Pt<sub>2</sub>SnS<sub>6</sub> (P-3m1, trigonal), temperature: 300 by Boltzmann equation in r2SCAN+rVV10 -> average κ<sub>lat</sub> (r2SCAN+vdW, 300 K) 45.6 W/(m K), lattice thermal conductivity along the least conductive direction at 300 K (BTE, r2SCAN) 0.96 W/(m K), κ<sub>L</sub> anisotropy (max/min) at 300 K from the r²SCAN phonon BTE 70.85, mean relative spectral width of the phonon modes at 300 K from Boltzmann transport theory at the r²SCAN level 0.80 %, relative coherence contribution to the lattice thermal conductivity at 300 K (BTE, r2SCAN) 0.23 %
SrSbO2I (Cmcm) by r2SCAN+rVV10 -> bulk elastic modulus 47 GPa
Cd4SeS3 (P-43m) by DD-RSH-CAM with spin-orbit coupling -> computed smallest vertical gap relative to the band gap E<sub>g</sub>, both from DD-RSH-CAM 0.00 eV
WPt (Pmma, orthorhombic) by r2SCAN+rVV10 -> formation energy per atom -0.3 eV per atom
PaMgCSb (P4/nmm, tetragonal) by r²SCAN -> formation energy per atom -0.5 eV per atom
LiMg<sub>4</sub>Cu<sub>4</sub>Ge<sub>4</sub> (P-43m, cubic) by r2SCAN+rVV10 -> smallest principal value of ħω_p 5.91 eV, principal plasma energy ratio ħω_p,mid/ħω_p,max 1, α<sub>sol</sub> (flat surface) 37 %
RbSiAsTe (P6<sub>3</sub>mc, hexagonal) by HSE06 -> computed min. direct gap 2.34 eV
Ag<sub>2</sub>Al<sub>2</sub>Te<sub>3</sub>S (C2, monoclinic) by AMSET without the carriers' screening of phonons (r2SCAN's bands fitted to HSE06's, with spin-orbit coupling) -> μ<sub>h</sub> (AMSET, 600 K) 18 cm² V⁻¹ s⁻¹, (S²σ)_max for hole doping (AMSET, T = 600 K) 5.9 μW/(cm K²), p-type Seebeck coefficient S (10¹⁹ cm⁻³, 600 K, AMSET) 360 μV/K, ZT_max (p-type, T = 600 K, κ<sub>ph</sub> assumed) 0.28, hole drift mobility along the second-best axis at T = 600 K from AMSET 14 cm² V⁻¹ s⁻¹, Fröhlich scattering rate for holes in the pristine material at 600 K 112.3 per ps
KIr<sub>4</sub>O<sub>8</sub>(100) slab (I4/m, tetragonal) by GGA-PBEsol -> surface energy γ 1.1 J/m²
TiMn3As4 (P63/mmc) by r²SCAN -> formation energy per atom -0.6 eV per atom
RbHgZnF6 (F-43m) by r²SCAN -> net transport spin polarization along the majority-spin direction -17 %, minimum plasma frequency over all directions 2.76 eV, ħω_p (largest principal component) 2.76 eV, electron mean free path–resistivity product λρ_0 26.3 10⁻¹⁶ Ω m², ρ<sub>0λ</sub> along the optimal transport axis 26.3 10⁻¹⁶ Ω m², worst-axis ρλ product 26.3 10⁻¹⁶ Ω m²
LiBeP (R3m, rhombohedral) by r2SCAN+rVV10 -> ρ<sub>calc</sub> 2.07 g/cm3, energy relative to the most stable decomposition products 75 meV atom⁻¹, cohesive energy of the solid 3.61 eV per atom; vs measured: LiBeP (anti-PbFCl type, P4/nmm): density 1.98 g/cm³
ScSbO4 (P21212) by r²SCAN -> ρ<sub>calc</sub> 5.51 g/cm3, energy relative to the most stable decomposition products 20 meV atom⁻¹, cohesive energy of the solid 5.53 eV per atom
Hf<sub>4</sub>N<sub>3</sub> (I-43m, cubic) by r²SCAN -> ρ<sub>calc</sub> 13.57 g/cm3, energy relative to the most stable decomposition products 67 meV atom⁻¹, cohesive energy of the solid 7.32 eV per atom, D(E<sub>F</sub>) 0.48 per eV per atom
NdLuSc<sub>2</sub>O<sub>6</sub>(211) slab (Pmc2<sub>1</sub>, orthorhombic) by r²SCAN -> surface energy γ 1.4 J/m²
CuAgP<sub>4</sub> (P2<sub>1</sub>, monoclinic), temperature: 300, mass of: Ag, mass: 63.5 by Boltzmann equation in r2SCAN, with Ag's mass set to 63.5 -> share of κ<sub>lat</sub> due to interband phonon tunnelling at 300 K (r2SCAN, Boltzmann equation, mass substitution on one element) 19.00 %, four-phonon contribution to the total scattering rate of heat-carrying phonons at 300 K with one element's mass modified (BTE, r2SCAN) 26.0 %, mean free path above which phonons carry half of the heat at 300 K (Boltzmann transport equation, r²SCAN, altered mass for one element) 6.3 nm, κ<sub>L</sub> along a at 300 K (BTE, r2SCAN, one element's mass modified) 0.73 W/(m K), b-axis lattice thermal conductivity at 300 K (BTE, r2SCAN) with the atomic mass of one element changed 0.94 W/(m K), r²SCAN Boltzmann transport lattice thermal conductivity κ<sub>lat</sub> along c at 300 K with an artificial mass for one element 1.22 W/(m K)
rock-salt SnAs (Fm-3m) by r²SCAN -> bulk elastic modulus 72 GPa
iridium ditelluride (Pnma, orthorhombic) by r²SCAN -> formation energy per atom -0.3 eV per atom
AlHf<sub>4</sub>S<sub>8</sub> (F-43m, cubic) by r2SCAN+rVV10 -> net spin moment 0.0 μB/atom
KAg<sub>3</sub>Sn<sub>4</sub>Ge<sub>3</sub>Si<sub>3</sub>As<sub>12</sub> (P1, triclinic) by r2SCAN+rVV10 -> bulk elastic modulus 44 GPa
TaVB<sub>2</sub> (Amm2, orthorhombic) by r²SCAN -> ρ<sub>calc</sub> 10.35 g/cm3, energy relative to the most stable decomposition products 30 meV atom⁻¹, cohesive energy of the solid 7.12 eV per atom, D(E<sub>F</sub>) 0.25 per eV per atom
Lu<sub>4</sub>Ti<sub>3</sub>O<sub>12</sub> (P1, triclinic), temperature: 300 by Boltzmann equation in the hybrid HSE06 -> HSE06 lattice thermal conductivity κ<sub>lat</sub> at 300 K, averaged over x, y and z 4.41 W/(m K), smallest eigenvalue of κ<sub>lat</sub> (HSE06, phonon BTE, T = 300 K) 3.75 W/(m K), ratio of maximum to minimum directional lattice thermal conductivity at 300 K from the Boltzmann transport equation with HSE06 1.32, mean relative phonon linewidth at 300 K (HSE06) 2.7 %, coherence (tunnelling) conductivity normalised to total κ<sub>L</sub> at 300 K (HSE06 + BTE) 13.19 %
Tl2PdAs2Se5 (C2/c) by HSE06 -> computed min. direct gap 1.15 eV, computed band gap with SOC 0.84 eV
ScSb<sub>3</sub>Te<sub>6</sub> (C2/m, monoclinic), temperature: 300 by r2SCAN+rVV10 -> κ<sub>ph</sub> ∥ c (300 K, BTE, r2SCAN) 0.64 W/(m K)
Aurivillius-phase Bi<sub>2</sub>W<sub>2</sub>O<sub>9</sub> (Pbcn, orthorhombic) by HSE06 -> computed min. direct gap 3.64 eV, computed band gap with SOC 3.51 eV; vs measured: Bi2W2O9 (aurivillius-like): band gap 3.0 eV
Cs<sub>2</sub>Ni<sub>2</sub>W<sub>3</sub>O<sub>12</sub> (P2<sub>1</sub>3, cubic) by r2SCAN+U -> ρ<sub>calc</sub> 5.90 g/cm3, energy relative to the most stable decomposition products 31 meV atom⁻¹
LiZrTe<sub>2</sub>(01-13) slab (P-3m1, trigonal) by r2SCAN+D4 -> surface energy γ 0.5 J/m²
wurtzite beryllium sulfide(11-20) slab (P6<sub>3</sub>mc, hexagonal) by r2SCAN+rVV10 -> surface energy γ 0.8 J/m²
LaNb3O8 (Amm2) by time-dependent r2SCAN -> energy loss at the strongest EEL peak by time-dependent density functional theory 28.6 eV
BaSrCu2As2 (P-3m1), (10-12) surface by r²SCAN -> surface energy γ 0.7 J/m²
YMg<sub>2</sub>Zr<sub>5</sub>CN<sub>7</sub> (I4mm, tetragonal) by r2SCAN, for the best-conducting or the mean polarisation -> energy of the lowest-lying plasmon mode for the most conducting or the mean polarization 1.76 eV
Ag<sub>2</sub>MgF<sub>8</sub> (P2<sub>1</sub>/c, monoclinic) by HSE06 with independent particles -> ion-clamped IPA dielectric constant computed on HSE06 bands 2.93